Compound & Symmetry & System & Theory & Remark & n & n$_{max}$ − n$_{min}$ & lab value \\
\hline
gahnite (ZnAl$_2$O$_4$) & - & - & r²SCAN & of the electrons alone, at long wavelengths & 1.80 & 0.000 & refractive index = 1.805 (gahnite (spinel), at 589 nm, natural mineral) \\
rutile SnO$_2$ & - & using the r²SCAN-relaxed structure & GGA-PBEsol & on the structure from r²SCAN, of the electrons alone, at long wavelengths & 2.15 & 0.0718 & refractive index = 2 (rutile, approximate), size of the birefringence = 0.098 (cassiterite, at 589 nm) \\
InBr & #63 & - & PBE0 & of the electrons alone, at long wavelengths & 2.45 & 0.181 & - \\
BaSm$_2$CuO$_5$ & #62 & - & LDA & of the electrons alone, at long wavelengths & 3.01 & 1.09 & - \\
cubic KTaO$_3$ & - & - & r²SCANh & of the electrons alone, at long wavelengths & 2.15 & 0.000 & refractive index = 2.24 (cubic, single crystal, at 623 nm) \\
zinc-blende CuCl & #216 & - & RPBE & of the electrons alone, at long wavelengths & 2.20 & 0.000 & refractive index = 1.9 (at 10000 nm) \\
tetragonal scheelite BiVO$_4$ & #88 & using the r²SCAN-relaxed structure & r²SCAN with independent particles and HSE06's gap, at long wavelengths & - & 2.47 & 0.155 & BiVO4 (phase not stated): refractive index = 2.45 (at 670 nm, mean index) \\
chalcopyrite ZnSnP2 & I-42d & - & r²SCAN & of the electrons alone, at long wavelengths & 3.24 & 0.0105 & - \\
sapphire (Al$_2$O$_3$) & - & - & HSE06+D3 & of the electrons alone, at long wavelengths & 1.74 & 0.00750 & refractive index = 1.76 (corundum, average value), size of the birefringence = 0.008 (corundum, single crystal, visible) \\
cristobalite-type BPO$_4$ & - & - & GGA-PBEsol & of the electrons alone, at long wavelengths & 1.63 & 0.00666 & refractive index = 1.597 (high-cristobalite type, at 589 nm, mean index), size of the birefringence = 0.0052 (at 1014 nm) \\
cubic PbF$_2$ & - & using the r²SCAN-relaxed structure & GGA-PBEsol & on the structure from r²SCAN, of the electrons alone, at long wavelengths & 1.84 & 0.000 & refractive index = 1.754 (cubic, at 750 nm) \\
zinc-blende InSb & F-43m & on the r2SCAN+rVV10 structure & HSE06 & on the structure from r²SCAN+rVV10, of the electrons alone, at long wavelengths & 3.75 & 0.000 & refractive index = 4 (zincblende, infrared) \\
Mn$_4$Nb$_2$O$_9$ & #165 & r2SCAN+U relaxed structure & HSE06 & on the structure from r²SCAN+U, of the electrons alone, at long wavelengths & 2.15 & 0.0763 & - \\
rock-salt MgS & #225 & - & r²SCANh & of the electrons alone, at long wavelengths & 2.19 & 0.000 & refractive index = 2.271 (B1, at 589 nm) \\
orthorhombic I & - & - & HSE06 & of the electrons alone, at long wavelengths & 2.44 & 1.59 & refractive index = 3.34 (at 1800 nm) \\
DyFeO$_3$ & #62 & - & B3LYP & of the electrons alone, at long wavelengths & 2.30 & 0.0592 & size of the birefringence = 0.034 (orthorhombic perovskite, at 633 nm) \\
CdO & #225 & - & r²SCANh & of the electrons alone, at long wavelengths & 2.30 & 0.000 & refractive index = 2.49 (NaCl type, average over various wavelengths) \\
BiTeI & #156 & - & BLYP & it relaxed far from the starting structure; of the electrons alone, at long wavelengths & 2.39 & 1.31 & - \\
cubic perovskite KCoF$_3$ & - & - & BLYP & of the electrons alone, at long wavelengths & 1.72 & 0.000 & refractive index = 1.475 (at 589 nm) \\
scheelite-type PbWO4 & I41/a & on the r2SCAN+rVV10 structure & r²SCAN & of the electrons alone, at long wavelengths & 2.16 & 0.0653 & refractive index = 2.2 (stolzite, at 589 nm, natural mineral), size of the birefringence = 0.08 (stolzite, at 589 nm) \\
cubic BAs & F-43m & on the r2SCAN structure & r²SCAN with independent particles and HSE06's gap, at 589 nm & - & 3.06 & 0.000 & refractive index = 3.04 (zincblende, at 908 nm) \\
KClO4 & Pnma & - & PBE0 & of the electrons alone, at long wavelengths & 1.44 & 0.00308 & refractive index = 1.4737 (orthorhombic, anisotropic crystal) \\
BaFeF$_4$ & #36 & - & GGA-PBEsol & of the electrons alone, at long wavelengths & 1.73 & 0.101 & - \\
CuN3 & I41/a & on the r2SCAN structure & r²SCAN with independent particles and HSE06's gap, at long wavelengths & - & 2.34 & 1.06 & - \\
CaFeSi2O6 & C2/c & - & revPBE & of the electrons alone, at long wavelengths & 1.95 & 0.208 & refractive index = 1.73 (hedenbergite, at 589 nm, single value), size of the birefringence = 0.027 (hedenbergite, at 589 nm) \\
ilmenite NiTiO$_3$ & - & - & HSEsol & of the electrons alone, at long wavelengths & 2.29 & 0.139 & - \\
K2Mo2O7 & P-1 & - & PBE+D3 & of the electrons alone, at long wavelengths & 1.81 & 0.238 & - \\
Pb$_4$FeSb$_6$S$_{14}$ & #14 & structure relaxed with r2SCAN+D4 & PBEsol+U & on the structure from r²SCAN+D4, of the electrons alone, at long wavelengths & 3.54 & 0.440 & - \\
chalcopyrite CuGaS$_2$ & #122 & using the r²SCAN-relaxed structure & GGA-PBEsol & on the structure from r²SCAN, of the electrons alone, at long wavelengths & 2.95 & 0.00327 & refractive index = 2.67 (chalcopyrite), size of the birefringence = 0.0057 (ne < no) \\
NiO & Fm-3m & - & HSE06+D3 & D3 may have made this false; of the electrons alone, at long wavelengths & 2.26 & 0.000 & refractive index = 2.27 (bunsenite, rock-salt, at 671 nm), size of the birefringence = 0.003 (at 590 nm, thin layer, single antiferromagnetic domain below Néel temperature, optic axis [111], approximate) \\
GaAs & - & using the r²SCAN-relaxed structure & r²SCAN with independent particles and r²SCAN's gap & at long wavelengths & 3.42 & 0.000 & refractive index = 3.43 (single crystal) \\
1:2 ordered perovskite Ba$_3$MgTa$_2$O$_9$ & - & using the r²SCAN-relaxed structure & r²SCAN with independent particles and HSE06's gap, at long wavelengths & - & 2.03 & 0.0173 & - \\